Within r2SCAN meta-GGA, a (100) slab of CrSb2Zr5 (I4/mcm, No. 140) (remark: on (100), next to Zr) is found to have a NH3 dissociation barrier relative to the adsorbed molecule at the r2SCAN level of 0.41 eV, a r²SCAN co-adsorption energy of adjacent NH3 fragments of -3.01 eV and a transition-state (TS) energy for NH3 splitting at the r2SCAN level of -0.599 eV. A (013) slab of Pt2Ti (Immm, No. 71) was studied in the study of adsorption in HSE06 (starting from r2SCAN's structures), where its adsorption energy E_ads of O at the HSE06 level equals -1.669 eV.